First-principles data

Ba1 Nb2 O11 P2 (R3̄c) | r2SCAN shifted to the HSE06 gap | absorption threshold for vertical transitions at α = 1 μm⁻¹ 4.26 eV | computed excess of the optical onset over the energy gap 0.08 eV | absorption threshold for vertical transitions at α = 10 μm⁻¹ 4.89 eV | 589 nm absorption coefficient due to k-conserving transitions 0.00 per μm | maximum theoretical PV efficiency for a 0.5-micrometer-thick absorber (direct absorption only) 0.0 %
Al1 F6 K1 Zn1 (Pnma) | r2SCAN shifted to the HSE06 gap | absorption threshold for vertical transitions at α = 1 μm⁻¹ 8.76 eV | computed excess of the optical onset over the energy gap 1.11 eV | absorption threshold for vertical transitions at α = 10 μm⁻¹ 9.41 eV | 589 nm absorption coefficient due to k-conserving transitions 0.00 per μm | maximum theoretical PV efficiency for a 0.5-micrometer-thick absorber (direct absorption only) 0.0 %
Au1 O3 Y1 (Pbcm) | r2SCAN shifted to the HSE06 gap | absorption threshold for vertical transitions at α = 1 μm⁻¹ 3.86 eV | computed excess of the optical onset over the energy gap 0.09 eV | absorption threshold for vertical transitions at α = 10 μm⁻¹ 4.26 eV | 589 nm absorption coefficient due to k-conserving transitions 0.00 per μm | maximum theoretical PV efficiency for a 0.5-micrometer-thick absorber (direct absorption only) 0.2 %
TlInGa2Br8 (I-4m2) | r2SCAN+rVV10 shifted to the HSE06 gap | absorption threshold for vertical transitions at α = 1 μm⁻¹ 3.38 eV | computed excess of the optical onset over the energy gap 0.00 eV | absorption threshold for vertical transitions at α = 10 μm⁻¹ 3.51 eV | 589 nm absorption coefficient due to k-conserving transitions 0.00 per μm | maximum theoretical PV efficiency for a 0.5-micrometer-thick absorber (direct absorption only) 1.8 %
PbB4O7 (Pmn21) | r2SCAN shifted to the HSE06 gap | absorption threshold for vertical transitions at α = 1 μm⁻¹ 6.34 eV | computed excess of the optical onset over the energy gap 0.71 eV | absorption threshold for vertical transitions at α = 10 μm⁻¹ 6.80 eV | 589 nm absorption coefficient due to k-conserving transitions 0.00 per μm | maximum theoretical PV efficiency for a 0.5-micrometer-thick absorber (direct absorption only) 0.0 %
Ag1 F4 Yb1 (I4/mcm) | r2SCAN shifted to the HSE06 gap | absorption threshold for vertical transitions at α = 1 μm⁻¹ 3.79 eV | computed excess of the optical onset over the energy gap 0.00 eV | absorption threshold for vertical transitions at α = 10 μm⁻¹ 3.79 eV | 589 nm absorption coefficient due to k-conserving transitions 0.00 per μm | maximum theoretical PV efficiency for a 0.5-micrometer-thick absorber (direct absorption only) 0.3 %
Cs2 H6 O6 Pb1 (R3̄) | r2SCAN shifted to the HSE06 gap | absorption threshold for vertical transitions at α = 1 μm⁻¹ 4.11 eV | computed excess of the optical onset over the energy gap 0.26 eV | absorption threshold for vertical transitions at α = 10 μm⁻¹ 4.83 eV | 589 nm absorption coefficient due to k-conserving transitions 0.00 per μm | maximum theoretical PV efficiency for a 0.5-micrometer-thick absorber (direct absorption only) 0.0 %
Ag1 Br3 Cs1 K1 (P2₁/m) | r2SCAN+rVV10 shifted to the HSE06 gap | absorption threshold for vertical transitions at α = 1 μm⁻¹ 3.91 eV | computed excess of the optical onset over the energy gap 0.03 eV | absorption threshold for vertical transitions at α = 10 μm⁻¹ 4.23 eV | 589 nm absorption coefficient due to k-conserving transitions 0.00 per μm | maximum theoretical PV efficiency for a 0.5-micrometer-thick absorber (direct absorption only) 0.1 %
Ba1 Br6 Cd1 K2 (R3) | r2SCAN+rVV10 shifted to the HSE06 gap | absorption threshold for vertical transitions at α = 1 μm⁻¹ 4.90 eV | computed excess of the optical onset over the energy gap 0.10 eV | absorption threshold for vertical transitions at α = 10 μm⁻¹ 5.14 eV | 589 nm absorption coefficient due to k-conserving transitions 0.00 per μm | maximum theoretical PV efficiency for a 0.5-micrometer-thick absorber (direct absorption only) 0.0 %
Cl5 Cs2 F1 Pb2 (Amm2) | r2SCAN+rVV10 shifted to the HSE06 gap | absorption threshold for vertical transitions at α = 1 μm⁻¹ 3.30 eV | computed excess of the optical onset over the energy gap 0.11 eV | absorption threshold for vertical transitions at α = 10 μm⁻¹ 3.70 eV | 589 nm absorption coefficient due to k-conserving transitions 0.00 per μm | maximum theoretical PV efficiency for a 0.5-micrometer-thick absorber (direct absorption only) 2.1 %
Fe1 Ga1 Ni1 O4 (P4₁22) | r2SCAN+U shifted to the HSE06 gap | absorption threshold for vertical transitions at α = 1 μm⁻¹ 3.34 eV | computed excess of the optical onset over the energy gap 0.20 eV | absorption threshold for vertical transitions at α = 10 μm⁻¹ 4.40 eV | 589 nm absorption coefficient due to k-conserving transitions 0.00 per μm | maximum theoretical PV efficiency for a 0.5-micrometer-thick absorber (direct absorption only) 1.9 %
As2 Ca1 O8 Sr2 (R3̄m) | r2SCAN shifted to the HSE06 gap | absorption threshold for vertical transitions at α = 1 μm⁻¹ 6.48 eV | computed excess of the optical onset over the energy gap 0.33 eV | absorption threshold for vertical transitions at α = 10 μm⁻¹ 7.03 eV | 589 nm absorption coefficient due to k-conserving transitions 0.00 per μm | maximum theoretical PV efficiency for a 0.5-micrometer-thick absorber (direct absorption only) 0.0 %